| crystal | case | functional | remark | NQCC C_Q for ¹⁷O [MHz] | quadrupole asymmetry parameter η |
|---|---|---|---|---|---|
| amorphous InGaZnO4 (cooled at 270 K/ps) | O atom (of a hydroxyl; neighbours Zn at 2.08 Å (which has 5 O), Zn at 2.11 Å (4 O), In at 2.19 Å (5 O); H at 0.975 Å; 0.98 Å from the defect) at interstitial H (charge +1; as a hydroxyl; nearest metals Zn at 2.5 Å, Zn at 2.5 Å, In at 2.7 Å, Ga at 3.0 Å and Ga at 3.0 Å) | HSE06 on r2SCAN geometries | such values missed their lab check; a learned potential made the glass | -5.92 | 0.52 |